DFT results

PET-OMat-S (machine-learned potential) run on NiRu (P4/mmm) finished: average volume per atom = 12.3 A^3/atom
r²SCAN-L run on trigonal NbW3Ti2C3 (P3m1, trigonal), on the lattice of NbW3Mo2C3 finished: DOS within ~0.2 eV of EF = 0.412 states/eV per atom
HISS run on tetragonal Ag2Bi2O2SSe (P4mm, tetragonal) finished: computed electronic band gap = 1.53 eV
PBEsol run on RbAlC2O6 (R-3) finished: directionally averaged long-wavelength refractive index = 1.615, signed birefringence (nε − nω) = -0.173
PET-OMAD-S (machine-learned potential) run on orthorhombic Li2CaGeSe2S2 (Fmm2, orthorhombic) finished: Voigt–Reuss–Hill shear modulus = 18.92 GPa, E_VRH = 48.28 GPa, νH = 0.276, aggregate compressional wave velocity VP = 4.162 km/s, isotropic aggregate VS = 2.316 km/s, Debye temperature ΘD from the average sound velocity = 280.5 K
optB88-vdW run on orthorhombic ordered NbMo0.5W0.5 (Imm2, orthorhombic) (remark: doubtful: it includes the strain energy of another functional's geometry) finished: ΔE_mix vs. Fd-3m NbW and Fd-3m NbMo = 0.188 meV/atom
r2SCAN run on monoclinic Ti2Cu3 (C2/m, monoclinic) finished: ρ_calc = 6.970 g/cc, average nearest-neighbor distance = 2.575 Å, lattice constant a = 8.858 Å, unit-cell parameter b = 2.952 Å, c = 6.480 Å, β (conventional cell) = 126.3 °
PBEsol run on hexagonal NaAcSbH (P-6m2, hexagonal) finished: directionally averaged hole effective mass (harmonic mean) = 0.688 m_e, Voigt–Reuss–Hill shear modulus = 29.29 GPa, E_VRH = 73.78 GPa, elastic constant C11 = 95.43 GPa, elastic constant C12 = 51.23 GPa